DFT results

K2CuZnSb2 in P-6m2 was studied in r²SCAN+rVV10, where its net magnetization equals 0.00 Bohr magnetons per atom.
Within r²SCAN+U fit to orders, Cr1 Fe1 O5 P1 in C2/c, No. 15 (transition: Néel) is found to have a T_N^MF (total-energy mapping) of 148 K, a paramagnetic Curie temperature θ$_p$ by total-energy mapping of magnetic orders of 11 K, a spin-wave bandwidth from exchange constants fitted to magnetic orderings of 32 meV and a magnon velocity from energy mapping of 4.0 km s⁻¹.
Co1 La2 Ni1 O6 in R$\bar{3}$, No. 148 was studied in r²SCAN+U, where its ρ equals 7.13 g/cm^3 and its formation energy with respect to competing phases equals -12 meV/atom.
Within r2SCAN, Mn1 Si3 Ti4 in I4/mcm, No. 140 is found to have an atomic volume of 14.5 Å3/atom.